DFT results

We ran r2SCAN meta-GGA on a Ga atom (bonded to 4 O; 3.85 Å from the defect) at an O vacancy (charge +2; the missing O was bonded to 1 In, 1 Ga and 2 Zn; nearest metals Zn at 2.1 Å, Zn at 2.3 Å, In at 2.5 Å, Zn at 3.0 Å and Ga at 3.1 Å) in amorphous InGaZnO4 generated with a cooling rate of 3 K/ps (remark: such values missed their lab check; a learned potential made the glass; includes a lasting rearrangement of the glass) and found that its quadrupole coupling C_Q of ⁷¹Ga is 7.4 MHz and its field-gradient asymmetry η is 0.17.

We ran rev-vdW-DF2 on NCCN on Ru(10-15) and found that its shortest bond from adsorbate N to surface Ru is 2.00 Å, its shortest bond from adsorbate C to surface Ru is 2.10 Å, its longest N-C bond length within the adsorbate is 1.39 Å and its C-C bond length within the adsorbate is 1.50 Å.

We ran HSE06 on r2SCAN geometries on an O atom (bonded to 4 In; 2.86 Å from the defect) at an O vacancy holding one H (charge +1; as H on metal; the missing O was bonded to 3 In and 1 Ga; nearest metals Ga at 1.7 Å, In at 2.3 Å, In at 2.6 Å, In at 2.7 Å and In at 3.3 Å) in amorphous In-Ga-Zn oxide (In:Ga:Zn = 3:1:1) (remark: such values missed their lab check; a learned potential made the glass) and found that its quadrupole coupling C_Q of ¹⁷O is 1.96 MHz.

We ran r2SCAN+rVV10 on the reaction O-H* + Ru(tmm)(CO)3 → O-Ru(CO)3(tmm·H)* (Ru(tmm)(CO)3 = tricarbonyl(trimethylenemethane)ruthenium) at a full inhibitor layer of HCOOH (bound by HCOOH + OH* → CHO2* + H2O; 4.1 per nm²), less one molecule per cell, on amorphous SiO2 with 4.1×10¹⁴ OH/cm² (1.45 nm² periodic slab model) (remark: one patch of a glass that a learned potential made; the slab has a lower form) and found that its Bader charge of the reacting O atom at the transition state is -1.54 e, its Bader charge of the reacting H atom at the transition state is 0.26 e, its Bader charge of the reacting Ru atom at the transition state is 0.96 e and its Bader charge of the reacting C atom at the transition state is -0.21 e.